amorphous InGaZnO4, O atom (bonded to 2 In and 2 Zn; 2.61 Å from the defect) at an O vacancy holding one H (charge +1; as H on metal; the missing O was bonded to 1 In and 2 Ga; nearest metals Ga at 1.9 Å, Ga at 2.1 Å, In at 2.3 Å, Zn at 2.8 Å and Zn at 3.1 Å) by LAK on r2SCAN geometries (remark: such values missed their lab check; a learned potential made the glass; includes a lasting rearrangement of the glass) → quadrupole coupling C_Q of ¹⁷O -1.90 MHz
In-Ga-Zn oxide (amorphous, 1:4:1 metal atomic ratio), O atom (bonded to 2 Ga and 1 Zn; 3.19 Å from the defect) at an O vacancy (charge 0; the missing O was bonded to 3 Ga; nearest metals Ga at 1.6 Å, Ga at 1.7 Å, Ga at 2.4 Å, Ga at 2.8 Å and Ga at 3.2 Å) by HSE06 on r2SCAN geometries (remark: such values missed their lab check; a learned potential made the glass) → quadrupole coupling C_Q of ¹⁷O 3.58 MHz
In-Ga-Zn oxide (amorphous, 1:3:2 metal atomic ratio), O atom (of a hydroxyl; neighbours Ga at 1.84 Å (which has 4 O), Zn at 2.15 Å (4 O), In at 2.64 Å (5 O); H at 0.994 Å; 0.99 Å from the defect) at interstitial H (charge -1; as a hydroxyl; nearest metals Ga at 2.3 Å, Zn at 2.6 Å, Ga at 2.7 Å, Zn at 2.9 Å and Zn at 3.3 Å) by HSE06 on r2SCAN geometries (remark: such values missed their lab check; a learned potential made the glass; metals trap two of the electrons, and in HSE06 such forms are almost never as stable as charge +1) → quadrupole coupling C_Q of ¹⁷O 6.87 MHz, field-gradient asymmetry η 0.62
In-Ga-Zn oxide (amorphous, 2:1:1 metal atomic ratio), O atom (bonded to 2 In and 1 Ga; 2.91 Å from the defect) at an O vacancy (charge 0; the missing O was bonded to 1 In, 1 Ga and 1 Zn; nearest metals Ga at 1.5 Å, In at 1.9 Å, Zn at 2.5 Å, Ga at 3.4 Å and Zn at 3.5 Å) by r²SCAN (remark: such values missed their lab check; a learned potential made the glass) → quadrupole coupling C_Q of ¹⁷O 3.26 MHz, field-gradient asymmetry η 0.42
amorphous gallium zinc oxide with an atomic Ga:Zn ratio of 1:1, O atom (bonded to 2 Ga and 1 Zn; 3.00 Å from the defect) at an O vacancy (charge 0; the missing O was bonded to 3 Ga; nearest metals Ga at 1.5 Å, Ga at 1.7 Å, Ga at 2.7 Å, Zn at 3.1 Å and Zn at 3.2 Å) by HSE06 on r2SCAN geometries (remark: such values missed their lab check; a learned potential made the glass) → quadrupole coupling C_Q of ¹⁷O 4.84 MHz
amorphous indium zinc oxide with an atomic In:Zn ratio of 1:3, O atom (bonded to 3 In and 1 Zn; to 3 In and 2 Zn without the defect; 2.68 Å from the defect) at an O vacancy holding two H (charge +2; as one H on metal and a hydroxyl; the missing O was bonded to 3 In and 1 Zn; nearest metals Zn at 2.1 Å, In at 2.1 Å, In at 2.2 Å, In at 2.7 Å and Zn at 2.8 Å) by HSE06 on r2SCAN geometries (remark: such values missed their lab check; a learned potential made the glass) → quadrupole coupling C_Q of ¹⁷O 5.87 MHz
amorphous In-Ga-Zn oxide (In:Ga:Zn = 10:1:1), O atom (bonded to 2 In and 1 Ga at 1.87 to 2.22 Å), defect-free, quenched sample 1 by LAK on r2SCAN geometries (remark: such values missed their lab check; a learned potential made the glass) → quadrupole coupling C_Q of ¹⁷O 6.18 MHz
In-Ga-Zn oxide (amorphous, 1:1:4 metal atomic ratio), O atom (bonded to 2 In and 1 Zn; 3.64 Å from the defect) at an O vacancy (charge +2; the missing O was bonded to 1 In, 1 Ga and 1 Zn; nearest metals In at 2.2 Å, Zn at 2.3 Å, Ga at 2.8 Å, Zn at 3.1 Å and Zn at 3.4 Å) by HSE06 on r2SCAN geometries (remark: such values missed their lab check; a learned potential made the glass) → quadrupole coupling C_Q of ¹⁷O 5.15 MHz